Simulation summary

According to r2SCAN meta-GGA, Hf3Ni2Si3 (Cmcm) has a mean ε2 of the transitions between bands from 800 to 2500 nm of 27.3, a mean absorption of a small sphere in water from 700 to 1350 nm of 5.4 μm² per μm³ and a mean absorption of a small sphere in water from 400 to 700 nm of 13.5 μm² per μm³. At the r2SCAN meta-GGA level, TbMgPd (P-62m) shows a mean ε2 of the transitions between bands from 800 to 2500 nm of 42.4, a mean absorption of a small sphere in water from 700 to 1350 nm of 5.6 μm² per μm³ and a mean absorption of a small sphere in water from 400 to 700 nm of 25.5 μm² per μm³. According to r²SCAN+rVV10, Cu<sub>3</sub>SbTe<sub>4</sub> (No. 12) has a mean ε2 of the transitions between bands from 800 to 2500 nm of 42.7, a mean absorption of a small sphere in water from 700 to 1350 nm of 4.0 μm² per μm³ and a mean absorption of a small sphere in water from 400 to 700 nm of 15.6 μm² per μm³. At the DFT (PBEsol) level, Ag<sub>2</sub>ZnSnTe<sub>3</sub>Se (No. 8) (wavelength: 633, thickness: 10) shows a mean ε2 of the transitions between bands from 800 to 2500 nm of 7.6. According to r2SCAN meta-GGA, TiTaC2 (P4/mmm) has a mean ε2 of the transitions between bands from 800 to 2500 nm of 7.9, a mean absorption of a small sphere in water from 700 to 1350 nm of 11.8 μm² per μm³ and a mean absorption of a small sphere in water from 400 to 700 nm of 12.5 μm² per μm³. At the r2SCAN meta-GGA level, MnRhAs (No. 189) shows a mean ε2 of the transitions between bands from 800 to 2500 nm of 33.8, a mean absorption of a small sphere in water from 700 to 1350 nm of 5.3 μm² per μm³ and a mean absorption of a small sphere in water from 400 to 700 nm of 13.2 μm² per μm³. At the r²SCAN+rVV10 level, CrV2Te4 (Cm) shows a mean ε2 of the transitions between bands from 800 to 2500 nm of 13.4, a mean absorption of a small sphere in water from 700 to 1350 nm of 6.0 μm² per μm³ and a mean absorption of a small sphere in water from 400 to 700 nm of 10.7 μm² per μm³. According to r2SCAN meta-GGA, Sc<sub>5</sub>Ge<sub>3</sub> (No. 193) has a mean ε2 of the transitions between bands from 800 to 2500 nm of 19.8, a mean absorption of a small sphere in water from 700 to 1350 nm of 4.2 μm² per μm³ and a mean absorption of a small sphere in water from 400 to 700 nm of 14.8 μm² per μm³.